{"formula": "Ti3Fe2Cu", "sg": "P4/mmm", "xc": "PBEsol", "mean atomic volume [Å³ per atom]": 12.9}
{"formula": "Ta-Ni-Al compound TaNi₂Al₃", "sg": "P4/mmm", "xc": "PBEsol", "mean atomic volume [Å³ per atom]": 13.2}
{"formula": "niobium chromium ruthenium nitride (Nb₂CrRuN₂)", "sg": "P4mm", "xc": "MACE-MPA-0 (machine-learned potential)", "mean atomic volume [Å³ per atom]": 11.7}
{"formula": "Zr4Pt2NiPd", "sg": "Pm", "xc": "HSE06", "mean atomic volume [Å³ per atom]": 18.4}
{"formula": "Sb₂Ga₂STe₄Se", "sg": "Cm", "xc": "rev-vdW-DF2", "mean atomic volume [Å³ per atom]": 28.0}
{"formula": "Hf-Fe-Cu compound Hf₂Fe₂Cu", "sg": "C2/c", "xc": "r2SCAN", "mean atomic volume [Å³ per atom]": 15.0}
{"formula": "Ca-Bi compound CaBi", "sg": "P4/mmm", "xc": "r²SCAN+D3(BJ)", "mean atomic volume [Å³ per atom]": 29.9}
{"formula": "Ti2TaNbRu2Al10", "sg": "I4/mmm", "xc": "PBEsol+SOC", "mean atomic volume [Å³ per atom]": 15.1}
{"formula": "orthorhombic GdTiO₃", "xc": "MACE-MPA-0 (machine-learned potential)", "mean atomic volume [Å³ per atom]": 11.9}
{"formula": "Y2SbTe", "sg": "R-3m", "xc": "PET-OMat-S (machine-learned potential)", "mean atomic volume [Å³ per atom]": 29.7}
{"formula": "hafnium zirconium chloride (Hf₃ZrCl₈)", "sg": "Cm", "xc": "rVV10", "mean atomic volume [Å³ per atom]": 21.6}
{"formula": "CdIn₄Sb₄S", "sg": "R3m", "xc": "SevenNet-0 (machine-learned potential)", "mean atomic volume [Å³ per atom]": 34.6}
{"formula": "vanadium iron sulfide (V₂FeS₄)", "sg": "Pm", "xc": "PBEsol", "mean atomic volume [Å³ per atom]": 15.4}
{"formula": "K2NiCl5", "sg": "I4mm", "xc": "optPBE-vdW", "mean atomic volume [Å³ per atom]": 27.4}
{"formula": "Sn2GeSi3N8", "sg": "Cc", "xc": "MS1", "mean atomic volume [Å³ per atom]": 12.7}
{"formula": "Pb2SnS3", "sg": "Pmmn", "xc": "MACE-MPA-0 (machine-learned potential)", "mean atomic volume [Å³ per atom]": 26.7}